Calculated properties

Compound & Space group & System & Theory & Relative coherence contribution to the lattice thermal conductivity at 300 K (BTE, machine-learned potential) [%] & Proportion of heat-carrying phonon scattering due to 4-phonon interactions at 300 K (Peierls-Boltzmann equation, machine-learning force field) [%] & MLIP-BTE mean free path Λ_50 at 50% thermal conductivity accumulation at 300 K [nm] & aa component of the lattice thermal conductivity tensor at 300 K (phonon Boltzmann equation, ML interatomic potential) [W/m-K] & b-axis lattice thermal conductivity at 300 K (machine-learned interatomic potential, phonon BTE) [W/m-K] & MLIP-based BTE lattice thermal conductivity along c at 300 K [W/m-K] & lab value \\
\hline
orthorhombic cupric oxide & Cccm, #66 & temperature: 300 & Boltzmann equation in PET-MAD, on a structure that the potential relaxed and DFT didn't & 1.24 & 9.9 & 64.9 & 33.88 & 37.13 & 25.84 & CuO (C2/c): thermal conductivity 13.5 W/(m K) (298 K), thermal conductivity 17.6 W/(m K) (300 K) \\
MgBeSe2 & P-4m2 & temperature: 300 & Boltzmann equation in PET-MAD, on a structure that the potential relaxed and DFT didn't & 0.18 & 7.9 & 94.6 & 30.56 & 30.56 & 24.46 & - \\
Os3Ge4P3 & Im-3m & temperature: 300 & Boltzmann equation in PET-MAD, on a structure that the potential relaxed and DFT didn't & 4.59 & 4.0 & 38.1 & 7.87 & 7.87 & 7.87 & - \\
orthorhombic magnesium silicon nitride & Pna21, #33 & temperature: 300 & Boltzmann equation in PET-MAD, on a structure that the potential relaxed and DFT didn't & 0.66 & 2.3 & 179.8 & 47.51 & 51.11 & 51.66 & - \\